Simulation summary

Within DFT (r2SCAN), a Ga atom (bonded to 4 O; to 5 O without the defect; 3.30 Å from the defect) at an O vacancy holding one H (charge -1; as H on metal; the missing O was bonded to 2 Ga and 2 Zn; nearest metals Zn at 1.6 Å, Ga at 1.8 Å, Ga at 2.1 Å, Zn at 2.2 Å and Ga at 3.2 Å) in amorphous gallium zinc oxide with an atomic Ga:Zn ratio of 5:1 (remark: not checked against measurements; a learned potential made the glass; metals trap two of the electrons; without the cell's charged background, about 0.2 eV higher per unit of positive charge; with the core hole its sign may differ) is found to have a Ga 1s binding energy shift without final-state effects, relative to the Ga average in the defect-free film of 0.15 eV and an initial-state Ga 1s core-level binding energy shift relative to the same atom in the defect-free structure of 0.06 eV.
A Ga atom (bonded to 5 O; 3.67 Å from the defect) at interstitial H (charge -1; as a hydroxyl; nearest metals Ga at 2.4 Å, Ga at 2.6 Å, Ga at 2.7 Å, Ga at 2.7 Å and Ga at 2.8 Å) in amorphous In-Ga oxide (In:Ga = 1:5) was studied in DFT (r2SCAN) (remark: not checked against measurements; a learned potential made the glass; metals trap two of the electrons, and in HSE06 such forms are almost never as stable as charge +1; without the cell's charged background, about 0.2 eV higher per unit of positive charge; with the core hole its sign may differ), where its Ga 1s binding energy shift without final-state effects, relative to the Ga average in the defect-free film equals -0.07 eV and its initial-state Ga 1s core-level binding energy shift relative to the same atom in the defect-free structure equals -0.12 eV.
Within DFT (r2SCAN), a Ga atom (bonded to 4 O; 2.90 Å from the defect) at an O vacancy (charge +2; the missing O was bonded to 1 Ga and 3 Zn; nearest metals Zn at 2.2 Å, Zn at 2.4 Å, Zn at 2.8 Å, Ga at 2.9 Å and Ga at 3.1 Å) in amorphous gallium zinc oxide with an atomic Ga:Zn ratio of 1:5 (remark: not checked against measurements; a learned potential made the glass; includes a lasting rearrangement of the glass; without the cell's charged background, about 0.2 eV higher per unit of positive charge; with the core hole its sign may differ) is found to have a Ga 1s binding energy shift without final-state effects, relative to the Ga average in the defect-free film of -0.06 eV and an initial-state Ga 1s core-level binding energy shift relative to the same atom in the defect-free structure of -0.09 eV.
A Ga atom (bonded to 6 O; to 5 O without the defect; 3.22 Å from the defect) at interstitial H (charge -1; as H on metal; nearest metals Ga at 1.5 Å, Ga at 2.5 Å, Ga at 2.8 Å, Ga at 3.2 Å and Ga at 3.4 Å) in non-crystalline Ga2O3 was studied in DFT (r2SCAN) (remark: not checked against measurements; a learned potential made the glass; usually not the lowest form at this charge; without the cell's charged background, about 0.2 eV higher per unit of positive charge; with the core hole its sign may differ), where its Ga 1s binding energy shift without final-state effects, relative to the Ga average in the defect-free film equals -0.64 eV and its initial-state Ga 1s core-level binding energy shift relative to the same atom in the defect-free structure equals -0.49 eV.
A Ga atom (with a share of the trapped electrons; neighbours O at 1.86, 1.91 and 2.05 Å; nearest metal Zn at 2.39 Å; 3.89 Å from the defect) at an O vacancy holding one H (charge -1; as H on metal; the missing O was bonded to 1 In, 1 Ga and 2 Zn; nearest metals Zn at 1.9 Å, Zn at 2.0 Å, Ga at 2.2 Å, In at 2.2 Å and Ga at 3.4 Å) in amorphous In-Ga-Zn oxide (In:Ga:Zn = 1:4:1) was studied in DFT (r2SCAN) (remark: not checked against measurements; a learned potential made the glass; metals trap two of the electrons, and in HSE06 such forms are almost never as stable as charge +1; includes a lasting rearrangement of the glass; without the cell's charged background, about 0.2 eV higher per unit of positive charge; with the core hole its sign may differ), where its Ga 1s binding energy shift without final-state effects, relative to the Ga average in the defect-free film equals 0.00 eV and its initial-state Ga 1s core-level binding energy shift relative to the same atom in the defect-free structure equals -0.24 eV.
Within DFT (r2SCAN), a Ga atom (bonded to 5 O; 3.58 Å from the defect) at an O vacancy with one H 2.5 Å away (charge -1; as H on metal; the missing O was bonded to 3 In; the metals nearest to the vacant site are In at 1.9 Å, In at 2.2 Å, In at 2.4 Å, In at 2.5 Å and Ga at 3.6 Å) in amorphous In-Ga-Zn-O (In:Ga:Zn = 5:1:6) (remark: not checked against measurements; a learned potential made the glass; it may ionize in a larger cell; metals trap two of the electrons, and in HSE06 such forms are almost never as stable as charge +1; includes a lasting rearrangement of the glass; without the cell's charged background, about 0.2 eV higher per unit of positive charge; with the core hole its sign may differ) is found to have a Ga 1s binding energy shift without final-state effects, relative to the Ga average in the defect-free film of 0.38 eV and an initial-state Ga 1s core-level binding energy shift relative to the same atom in the defect-free structure of 0.26 eV.
A Ga atom (bonded to 4 O; 1.90 Å from the defect) at an O vacancy (charge +2; the missing O was bonded to 2 Ga and 1 Zn; nearest metals Ga at 1.9 Å, Ga at 2.1 Å, Zn at 2.5 Å, Ga at 3.4 Å and Ga at 3.5 Å) in amorphous gallium zinc oxide with an atomic Ga:Zn ratio of 2:1 was studied in DFT (r2SCAN) (remark: not checked against measurements; a learned potential made the glass; without the cell's charged background, about 0.2 eV higher per unit of positive charge; with the core hole its sign may differ), where its Ga 1s binding energy shift without final-state effects, relative to the Ga average in the defect-free film equals 0.43 eV and its initial-state Ga 1s core-level binding energy shift relative to the same atom in the defect-free structure equals 0.61 eV.
A Ga atom (bonded to 4 O; 3.89 Å from the defect) at an O vacancy (charge 0; the missing O was bonded to 1 In and 2 Zn; nearest metals Zn at 1.6 Å, Zn at 1.6 Å, In at 2.1 Å, Zn at 2.8 Å and In at 3.0 Å) in amorphous In-Ga-Zn-O (In:Ga:Zn = 1:1:2) was studied in DFT (r2SCAN) (remark: not checked against measurements; a learned potential made the glass; with the core hole its sign may differ), where its Ga 1s binding energy shift without final-state effects, relative to the Ga average in the defect-free film equals -0.34 eV and its initial-state Ga 1s core-level binding energy shift relative to the same atom in the defect-free structure equals -0.01 eV.
A Ga atom (bonded to 4 O; 3.41 Å from the defect) at interstitial H (charge -1; as H on metal; nearest metals Zn at 1.6 Å, Zn at 1.6 Å, Ga at 2.7 Å, Ga at 3.0 Å and Ga at 3.4 Å) in amorphous gallium zinc oxide with an atomic Ga:Zn ratio of 1:1 was studied in DFT (r2SCAN) (remark: not checked against measurements; a learned potential made the glass; usually not the lowest form at this charge; includes a lasting rearrangement of the glass; without the cell's charged background, about 0.2 eV higher per unit of positive charge; with the core hole its sign may differ), where its Ga 1s binding energy shift without final-state effects, relative to the Ga average in the defect-free film equals -0.04 eV and its initial-state Ga 1s core-level binding energy shift relative to the same atom in the defect-free structure equals 0.19 eV.
A Ga atom (bonded to 4 O; 3.61 Å from the defect) (the lower in shift of 2 such) at an O vacancy holding two H (charge +2; as one H on metal and a hydroxyl; the missing O was bonded to 4 In; nearest metals In at 2.1 Å, In at 2.2 Å, In at 2.5 Å, In at 2.6 Å and Ga at 3.6 Å) in amorphous indium gallium oxide with an atomic In:Ga ratio of 2:1 was studied in DFT (r2SCAN) (remark: not checked against measurements; a learned potential made the glass; without the cell's charged background, about 0.2 eV higher per unit of positive charge; with the core hole its sign may differ), where its Ga 1s binding energy shift without final-state effects, relative to the Ga average in the defect-free film equals 0.24 eV and its initial-state Ga 1s core-level binding energy shift relative to the same atom in the defect-free structure equals 0.21 eV.
Within DFT (r2SCAN), a Ga atom (bonded to 4 O; 2.89 Å from the defect) at an O vacancy holding two H (charge +2; as one H on metal and a hydroxyl; the missing O was bonded to 1 Ga and 3 Zn; nearest metals Zn at 1.7 Å, Zn at 2.0 Å, Zn at 2.9 Å, Ga at 3.0 Å and Zn at 3.1 Å) in amorphous gallium zinc oxide with an atomic Ga:Zn ratio of 1:2 (remark: not checked against measurements; a learned potential made the glass; includes a lasting rearrangement of the glass; without the cell's charged background, about 0.2 eV higher per unit of positive charge; with the core hole its sign may differ) is found to have a Ga 1s binding energy shift without final-state effects, relative to the Ga average in the defect-free film of -0.24 eV and an initial-state Ga 1s core-level binding energy shift relative to the same atom in the defect-free structure of -0.07 eV.
A Ga atom (bonded to 4 O; 3.39 Å from the defect) at an O vacancy holding two H (charge 0; as two H on metals; the missing O was bonded to 4 In; nearest metals In at 2.1 Å, In at 2.2 Å, In at 2.5 Å, In at 2.5 Å and Ga at 3.6 Å) in amorphous In-Ga-Zn-O (In:Ga:Zn = 3:1:2) was studied in DFT (r2SCAN) (remark: not checked against measurements; a learned potential made the glass; with the core hole its sign may differ), where its Ga 1s binding energy shift without final-state effects, relative to the Ga average in the defect-free film equals -0.05 eV and its initial-state Ga 1s core-level binding energy shift relative to the same atom in the defect-free structure equals 0.15 eV.
Within DFT (r2SCAN), a Ga atom (bonded to 4 O; 2.61 Å from the defect) at an O vacancy (charge 0; the missing O was bonded to 2 In and 1 Ga; nearest metals In at 1.7 Å, In at 1.9 Å, Ga at 2.6 Å, Ga at 3.1 Å and Ga at 3.4 Å) in amorphous In-Ga-Zn-O (In:Ga:Zn = 3:2:1) (remark: not checked against measurements; a learned potential made the glass; with the core hole its sign may differ) is found to have a Ga 1s binding energy shift without final-state effects, relative to the Ga average in the defect-free film of 0.26 eV and an initial-state Ga 1s core-level binding energy shift relative to the same atom in the defect-free structure of 0.30 eV.
A Ga atom (bonded to 4 O; 3.91 Å from the defect) at interstitial H (charge +1; as a hydroxyl; nearest metals Zn at 2.2 Å, Zn at 2.4 Å, In at 2.6 Å, Zn at 2.6 Å and Ga at 2.9 Å) in amorphous In-Ga-Zn-O (In:Ga:Zn = 1:3:2) was studied in DFT (r2SCAN) (remark: not checked against measurements; a learned potential made the glass; without the cell's charged background, about 0.2 eV higher per unit of positive charge; with the core hole its sign may differ), where its Ga 1s binding energy shift without final-state effects, relative to the Ga average in the defect-free film equals 0.27 eV and its initial-state Ga 1s core-level binding energy shift relative to the same atom in the defect-free structure equals 0.05 eV.
A Ga atom (bonded to 5 O; to 4 O without the defect; 2.77 Å from the defect) at an O vacancy holding one H (charge +1; as H on metal; the missing O was bonded to 2 Ga and 1 Zn; nearest metals Ga at 1.7 Å, Zn at 2.1 Å, Ga at 2.8 Å, Zn at 2.9 Å and In at 3.4 Å) in amorphous In-Ga-Zn-O (In:Ga:Zn = 2:1:2) was studied in DFT (r2SCAN) (remark: not checked against measurements; a learned potential made the glass; includes a lasting rearrangement of the glass; without the cell's charged background, about 0.2 eV higher per unit of positive charge; with the core hole its sign may differ), where its Ga 1s binding energy shift without final-state effects, relative to the Ga average in the defect-free film equals 0.59 eV and its initial-state Ga 1s core-level binding energy shift relative to the same atom in the defect-free structure equals 0.49 eV.
Within DFT (r2SCAN), a Ga atom (bonded to 4 O; 3.79 Å from the defect) at an O vacancy (charge 0; the missing O was bonded to 2 In and 2 Ga; nearest metals Ga at 1.5 Å, In at 1.8 Å, In at 2.2 Å, Ga at 2.5 Å and Ga at 3.7 Å) in amorphous indium gallium oxide with an atomic In:Ga ratio of 1:2 (remark: not checked against measurements; a learned potential made the glass; with the core hole its sign may differ) is found to have a Ga 1s binding energy shift without final-state effects, relative to the Ga average in the defect-free film of 0.24 eV and an initial-state Ga 1s core-level binding energy shift relative to the same atom in the defect-free structure of -0.17 eV.
A Ga atom (with a share of the trapped electrons; neighbours O at 1.89, 1.93 and 1.96 Å; nearest metal Ga at 2.44 Å; 1.55 Å from the defect) at an O vacancy (charge 0; the missing O was bonded to 2 Ga and 1 Zn; nearest metals Ga at 1.6 Å, Ga at 1.9 Å, Zn at 2.6 Å, Ga at 3.0 Å and Ga at 3.1 Å) in amorphous In-Ga-Zn oxide (In:Ga:Zn = 1:2:1) was studied in DFT (r2SCAN) (remark: not checked against measurements; a learned potential made the glass; with the core hole its sign may differ), where its Ga 1s binding energy shift without final-state effects, relative to the Ga average in the defect-free film equals 0.33 eV and its initial-state Ga 1s core-level binding energy shift relative to the same atom in the defect-free structure equals 0.25 eV.
Within DFT (r2SCAN), a Ga atom (bonded to 4 O; 2.52 Å from the defect) at interstitial H (charge +1; as a hydroxyl; nearest metals Ga at 2.4 Å, Ga at 2.5 Å, Zn at 2.6 Å, Zn at 2.7 Å and Ga at 2.9 Å) in amorphous In-Ga-Zn-O (In:Ga:Zn = 1:3:6) (remark: not checked against measurements; a learned potential made the glass; without the cell's charged background, about 0.2 eV higher per unit of positive charge; with the core hole its sign may differ) is found to have a Ga 1s binding energy shift without final-state effects, relative to the Ga average in the defect-free film of 0.07 eV and an initial-state Ga 1s core-level binding energy shift relative to the same atom in the defect-free structure of 0.16 eV.
A Ga atom (bonded to 4 O; 2.87 Å from the defect) at an O vacancy (charge +2; the missing O was bonded to 3 Ga; nearest metals Ga at 2.2 Å, Ga at 2.2 Å, Ga at 2.8 Å, Ga at 2.9 Å and Ga at 3.5 Å) in amorphous indium gallium oxide with an atomic In:Ga ratio of 1:1 was studied in DFT (r2SCAN) (remark: not checked against measurements; a learned potential made the glass; without the cell's charged background, about 0.2 eV higher per unit of positive charge; with the core hole its sign may differ), where its Ga 1s binding energy shift without final-state effects, relative to the Ga average in the defect-free film equals 0.03 eV and its initial-state Ga 1s core-level binding energy shift relative to the same atom in the defect-free structure equals -0.07 eV.
Within DFT (r2SCAN), a Ga atom (bonded to 4 O; 3.36 Å from the defect) at an O vacancy (charge +2; the missing O was bonded to 1 In and 2 Ga; nearest metals Ga at 2.4 Å, In at 2.5 Å, Ga at 3.4 Å, In at 3.4 Å and Ga at 3.4 Å) in amorphous In-Ga-Zn oxide (In:Ga:Zn = 2:3:1) (remark: not checked against measurements; a learned potential made the glass; includes a lasting rearrangement of the glass; without the cell's charged background, about 0.2 eV higher per unit of positive charge; with the core hole its sign may differ) is found to have a Ga 1s binding energy shift without final-state effects, relative to the Ga average in the defect-free film of -0.11 eV and an initial-state Ga 1s core-level binding energy shift relative to the same atom in the defect-free structure of -0.07 eV.
A Ga atom (bonded to 4 O; 2.35 Å from the defect) at interstitial H (charge -1; as a hydroxyl; nearest metals Ga at 2.4 Å, Ga at 2.6 Å, Ga at 2.6 Å, Zn at 2.7 Å and Zn at 2.8 Å) in amorphous In-Ga-Zn-O (In:Ga:Zn = 1:1:4) was studied in DFT (r2SCAN) (remark: not checked against measurements; a learned potential made the glass; it may ionize in a larger cell; metals trap two of the electrons, and in HSE06 such forms are almost never as stable as charge +1; includes a lasting rearrangement of the glass; without the cell's charged background, about 0.2 eV higher per unit of positive charge; with the core hole its sign may differ), where its Ga 1s binding energy shift without final-state effects, relative to the Ga average in the defect-free film equals 0.32 eV and its initial-state Ga 1s core-level binding energy shift relative to the same atom in the defect-free structure equals 0.14 eV.
Within DFT (r2SCAN), a Ga atom (bonded to 4 O; to 5 O without the defect; 3.47 Å from the defect) at an O vacancy holding one H (charge -1; as H on metal; the missing O was bonded to 3 In and 1 Zn; nearest metals In at 2.1 Å, In at 2.1 Å, In at 2.4 Å, Zn at 2.4 Å and Zn at 3.0 Å) in amorphous InGaZnO4 (remark: not checked against measurements; a learned potential made the glass; it may ionize in a larger cell; metals trap two of the electrons, and in HSE06 such forms are almost never as stable as charge +1; without the cell's charged background, about 0.2 eV higher per unit of positive charge; with the core hole its sign may differ) is found to have a Ga 1s binding energy shift without final-state effects, relative to the Ga average in the defect-free film of 0.25 eV and an initial-state Ga 1s core-level binding energy shift relative to the same atom in the defect-free structure of -0.05 eV.
A Ga atom (bonded to 5 O; 3.72 Å from the defect) at an O vacancy (charge +2; the missing O was bonded to 3 In and 1 Ga; nearest metals In at 2.0 Å, In at 2.0 Å, Ga at 2.2 Å, In at 2.6 Å and Ga at 3.7 Å) in amorphous indium gallium oxide with an atomic In:Ga ratio of 3:1 was studied in DFT (r2SCAN) (remark: not checked against measurements; a learned potential made the glass; without the cell's charged background, about 0.2 eV higher per unit of positive charge; with the core hole its sign may differ), where its Ga 1s binding energy shift without final-state effects, relative to the Ga average in the defect-free film equals -0.40 eV and its initial-state Ga 1s core-level binding energy shift relative to the same atom in the defect-free structure equals -0.05 eV.